At the a tunnelling model on r²SCAN (VASP, relaxed, spin orbit: False) level, a-Ti0.50(Si,Ge)0.50/Si0.5Ge0.5 (contact sample 2, dopant: Sb on Ge, plane 4, site 3, NN: 1 Ge, 3 Si) shows a log base 10 of the area-specific contact resistance in Ω cm² of -9.49.

At the a tunnelling model on r²SCAN (VASP, relaxed) level, wide sample 1 of the contact of amorphous Ti0.50Si0.50 on silicon with Si replaced by As at plane 4, site 1 (4 Si neighbours) shows a log base 10 of the area-specific contact resistance in Ω cm² of -9.37.